Calculated properties

compound  system  theory  remark  energy relative to 0.75 perovskite SrTiO3 + 0.25 perovskite SrHfO3 [meV per formula unit]
a (001) superlattice of perovskite SrTiO3 and SrHfO3  3 and 1 cation planes in turn, stress-free  LDA  not checked against measurements  46.0